Simulation summary

We ran PBEsol on MnAu₂ (Pnma) and found that its electronic DOS in a window of about ±0.4 eV centered on the Fermi energy is 0.542 states/eV per atom and its highest spin magnetic moment among all atomic sites is 3.942 μB. In experiments on MnAu2 (tetragonal, I4/mmm), the ordered moment is 3.04 μB (for Mn, 290 K). We ran optPBE-vdW on a N-on-O substitution (N_O) in Rb₂In₂As₂O (C2/m) (1 in 4) (remark: doubtful) and found that its computed widest DOS gap near the Fermi level EF is 0.485 eV. When CsMoO₃ (P2₁/m) is calculated with PBEsol, the average volume per atom is 24.2 Å³ per atom. When a neutral S antisite on the Pb site (S_Pb) (next to 4 S and 2 Se) in Pb₄S₃Se (Cmmm) (32-atom cell, from the pure elements) is calculated with PET-OMat-S (machine-learned potential), the E_form is 2.57 eV. We ran HSE06 on a BaCaZnAs₂(010) slab (Cmc2₁) (8.5 Å film) and found that its ionization potential (IP) is 2.33 eV. When Ni substituting for Co in L12 TaCo3 (Pm-3m) (1 in 24) is calculated with PBEsol, the substitution energy E_sub is -0.13 eV. When NaAgIn₂Te₄ (I-42m) is calculated with HISS, the computed minimum direct band gap is 1.343 eV and the hole effective mass (harmonic mean over directions) is 0.356 m_e. When I substituting for Se (site 2 of 2) in Y8GaSe4S3 (R-3m) (6.25% I) is calculated with r2SCAN, the electronic DOS in a window of about ±0.4 eV centered on the Fermi energy is 0.378 states/eV per atom. We ran HSE06 on the (001) surface of Ca5Se4Te (I4/m) (9.0 Å film) and found that its E_vac − E_CBM is 2.18 eV. When a calcium tungstate(010) slab (P2/c) (17.3 Å film) is calculated with HSE12+SOC, the E_vac − E_CBM is 2.69 eV. When a Sn-on-In substitution (Sn_In) in TiAl3-type Pd₃In (I4/mmm) (1 in 8) is calculated with HSE06 (remark: doubtful: the average over energy may be far from the value at the Fermi level itself, and can even change the other way), the electronic DOS in a window of about ±0.4 eV centered on the Fermi energy is 0.283 states/eV per atom. We ran r2SCAN on a Sc₃Pt₂Sn₃(10-10) slab (P-62m) (6.4 Å film) and found that its workfunction is 3.92 eV. We ran r²SCAN+D3(BJ) on a Ni-on-Ga substitution (Ni_Ga) in β-gallium selenide (P6₃/mmc) (1 in 16) and found that its total spin magnetic moment of the cell is 1 μB and its highest spin magnetic moment among all atomic sites is 0.818 μB. When a neutral Ca vacancy defect (Vac_Ca) (next to 7 Au, 4 Ca and 5 Si) in Ca₄Au₅Si₃ (Cm) (36-atom cell, from the pure elements) is calculated with HSE06 (remark: doubtful: it includes the strain energy of another functional's geometry), the E_form is 2.76 eV. When an As-on-Ge substitution (As_Ge) (next to 1 Al, 3 Mg and 3 Y) in MgYAlGe₂ (P3m1) (1 in 12) is calculated with rev-vdW-DF2 (remark: doubtful), the electronic DOS in a window of about ±0.4 eV centered on the Fermi energy is 0.184 states/eV per atom. We ran HSE06 on a neutral Cd vacancy defect (Vac_Cd) (site 6 of 6) in Cd₆S₂SeTe₃ (P3m1) (36-atom cell) and found that its computed widest DOS gap near the Fermi level EF is 1.006 eV, its computed electronic gap between occupied and empty levels is 0.000 eV, its total spin magnetic moment of the cell is 0.000 μB and its highest spin magnetic moment among all atomic sites is 0.035 μB. When the (100) surface of In3Sn (I4/mmm) (9.4 Å film) is calculated with optB88-vdW, the computed Eg is 0.00 eV. We ran PBEsol+U on HoCuAs₂ (P4/nmm) and found that its electronic DOS in a window of about ±0.2 eV centered on the Fermi energy is 0.250 states/eV per atom, its spin polarisation of the electronic states near the Fermi level is 2.75 % and its highest spin magnetic moment among all atomic sites is 3.952 μB. When La₆RuSn₂ (P-62m) is calculated with r2SCAN, the average volume per atom is 31.3 Å³ per atom. We ran r2SCAN on a neutral Ir vacancy defect (Vac_Ir) in Ta₂NbIr (P4₂/mmc) (32-atom cell) and found that its mean outward NN displacement Δr around the defect is 0.010 Å and its maximum atomic displacement in the host lattice is 0.018 Å. We ran r2SCAN on a (11-20) film of Cs3K2AuAs2 (about 9 Å thick (on the ordered crystal's own axes)) and found that its E_vac − E_CBM is 1.86 eV. When a CsTlTeSe₂(010) slab (C2/m) (10.7 Å film) is calculated with r²SCAN+rVV10, the ionization potential (IP) is 3.98 eV. When ZrNbMn₂ (P4/mmm) is calculated with r2SCAN, the electronic DOS in a window of about ±0.2 eV centered on the Fermi energy is 0.630 states/eV per atom, the avg. Fermi velocity vF is 4.564 10⁵ m/s, the spin polarisation of the electronic states near the Fermi level is -47.83 % and the highest spin magnetic moment among all atomic sites is 0.507 μB. We ran MACE-MPA-0 (machine-learned potential) on a CsLiSeO₄(110) slab (F-43m) (14.4 Å film) and found that its γ_surf is 0.36 J/m². We ran LDA on an AuCu(110) slab (Pm-3m) (8.6 Å film) (remark: doubtful) and found that its electronic DOS in a window of about ±0.2 eV centered on the Fermi energy is 0.282 states/eV per atom. When a Cs₂CuAuBr₆(100) slab (I4/mmm) (3.8 Å film) is calculated with r2SCAN, the E_vac − E_CBM is 5.12 eV. We ran HSE06 on a Pb-on-Al substitution (Pb_Al) in Ti₃AlC (Pm-3m) (1 in 8) and found that its electronic DOS in a window of about ±0.4 eV centered on the Fermi energy is 0.468 states/eV per atom. When a neutral Se vacancy defect (Vac_Se) in indium(I) selenide (P6₃/mmc) (24-atom cell, In-rich) is calculated with r²SCAN+SOC, the E_form is 1.09 eV. We ran r2SCAN on a Se-on-S substitution (Se_S) (site 1 of 3) in copper germanium sulfide (Fdd2) (1 in 12) and found that its substitution energy E_sub is 0.36 eV. When Rb3KThSe4 (P1) is calculated with HSE06, the average distance between Rb and its 4 nearest neighbours is 3.363 Å. We ran r2SCAN on W₃Mo₂Ni (Amm2) and found that its lattice constant a is 4.360 Å, its unit-cell parameter b is 3.230 Å, its unit-cell parameter c is 12.80 Å, its density ρ is 14.78 g/cm^3, its average nearest-neighbor distance is 2.634 Å and its smallest interatomic separation is 2.619 Å. We ran HSE06 on a Cl-on-N substitution (Cl_N) in Ba₃FeN₃ (P6₃/m) (1 in 12) and found that its electronic DOS in a window of about ±0.4 eV centered on the Fermi energy is 0.101 states/eV per atom, its total spin magnetic moment of the cell is 0.000 μB and its highest spin magnetic moment among all atomic sites is 2.852 μB.